Simulation summary

compound & symmetry & theory & remark & energy of formation [eV/atom] & measured \\
\hline
hexagonal PtZr$_{3}$ & P6$_{3}$/mmc & LDA & - & -0.45 & - \\
NaCl-type CdSe & - & LDA & - & -0.45 & CdSe (α, P63mc): formation enthalpy -143.8 kJ/mol (298.15 K, second law evaluation, transpiration vapour pressure) \\
GaAl4Sb5 & I-4 & r2SCAN+D3(BJ) & doubtful: it includes the strain energy of another functional's geometry & -0.20 & - \\
orthorhombic ScBSb$_{2}$ & Pmma & rev-vdW-DF2 & - & 0.24 & - \\
Zr3V2CN4 & R-3m & PET-OMat-S (machine-learned potential) & - & -1.34 & - \\
monoclinic Al$_{3}$Cu$_{3}$Ni$_{2}$ & C2/m & GGA-PBEsol & - & -0.30 & - \\
trigonal ZnMgO$_{2}$ & P3m1 & r2SCAN+rVV10 & doubtful: it includes the strain energy of another functional's geometry & -2.33 & - \\
trigonal GaInS$_{2}$ & P$\bar{3}$m1 & PET-OMAD-S+D3(BJ) (machine-learned potential) & - & -0.63 & - \\
orthorhombic AlB$_{3}$N$_{4}$ & Pmm2 & PBE+D3(BJ) & - & -0.85 & - \\
Bi2Te3-type In$_{2}$Te$_{3}$ & - & PBE+rVV10L & doubtful: it includes the strain energy of another functional's geometry & -0.23 & In2Te3 (F-43m): formation enthalpy -191.7 kJ/mol \\
trigonal Zr$_{5}$S$_{8}$Se$_{2}$ & P$\bar{3}$m1 & PBE+D3(BJ) & - & -1.60 & - \\
tetragonal In$_{3}$LiAs$_{2}$Se$_{2}$ & P$\bar{4}$m2 & PET-OMAD-S (machine-learned potential) & - & -0.51 & - \\
trigonal AlTlPAs & P3m1 & GGA-PBE & - & -0.14 & - \\
tetragonal Sn$_{3}$La$_{2}$Na$_{2}$O$_{10}$ & I4/mmm & LDA & doubtful: it includes the strain energy of another functional's geometry & -2.31 & - \\
VPtTe4 & P2/m & GGA-PBE & doubtful: it includes the strain energy of another functional's geometry & -0.28 & - \\
orthorhombic Na$_{6}$CS & Pmmm & LDA & doubtful: it includes the strain energy of another functional's geometry & 0.12 & - \\
orthorhombic VTiO$_{4}$ & Pmn2$_{1}$ & vdW-DF & - & -2.93 & - \\
monoclinic InSc$_{3}$YN$_{5}$ & Cm & PET-OMAD-S+D3(BJ) (machine-learned potential) & - & -1.69 & - \\
tetragonal ZrTiO$_{4}$ & P$\bar{4}$m2 & GGA-PBEsol & - & -3.24 & ZrTiO4 (Pbcn): formation enthalpy -2024.1 kJ/mol, or -3.4964 eV/atom (298 K) \\
Si5C3Ge2 & R3m & LDA & doubtful: it includes the strain energy of another functional's geometry & 0.28 & - \\
orthorhombic NiPdPtFe & Pmmm & PET-OMat-S (machine-learned potential) & - & -0.15 & - \\
trigonal GaIn$_{3}$Te$_{2}$Se$_{2}$ & P3m1 & revPBE+D3(BJ) & doubtful: it includes the strain energy of another functional's geometry & -0.34 & - \\
GdNd4Ru8Pb15 & Pm & PBE+U & - & -0.01 & - \\
monoclinic Ge$_{4}$SSe$_{3}$ & Pm & LDA & doubtful: it includes the strain energy of another functional's geometry & -0.24 & - \\
Sc3Y2Al3N8 & Cm & MACE-MPA-0 (machine-learned potential) & - & -1.45 & - \\
monoclinic AlIn$_{2}$N$_{2}$P & Pm & PET-OMat-S (machine-learned potential) & - & -0.19 & - \\
monoclinic NbCoCaO$_{5}$ & C2/c & PBE+U & - & -2.62 & - \\
hexagonal Ru$_{3}$MnB$_{2}$C$_{2}$ & P$\bar{6}$m2 & SevenNet-l3i5 (machine-learned potential) & - & 0.11 & - \\
monoclinic Ge$_{11}$Si & Cm & GGA-PBE & - & 0.01 & - \\
tetragonal MoWO$_{6}$ & P4mm & GGA-PBE & - & -2.04 & - \\
rhombohedral TiNaNBr & R3m & PET-OMat-S (machine-learned potential) & - & -1.03 & - \\
PbZnS2 & P-6m2 & optB86b-vdW & doubtful: it includes the strain energy of another functional's geometry & -0.50 & - \\